DFT results

SevenNet-l3i5 (machine-learned potential) predicts that C40 tungsten disilicide (+2.4% (0001) biaxial strain, out-of-plane dimension fixed) has a strain energy of 19.89 meV atom⁻¹ and a mean in-plane stress (negative in compression) of 9.143 GPa.
DFT (PBE) gives NiSnP2O8 in No. 12 a density ρ of 4.373 g/cm3, a nearest-neighbor distance averaged over all atoms of 1.622 Å, a lattice constant a of 8.024 Å, a lattice parameter b of 5.312 Å, a c-axis length of 6.547 Å and a conventional unit-cell parameter β of 91.50 degrees.
GFN1-xTB (tight binding) gives SnSi2Ge3 in No. 119 (+2% equibiaxial strain in (001)) a lowest ω_opt(Γ) (< 0 if imaginary) of 49.37 cm^-1.
vdW-DF-cx predicts that ordered AlP0.2As0.8 in No. 160 (-0.5% equibiaxial strain in (0001)) has a CBM effective mass of 0.32 m_e.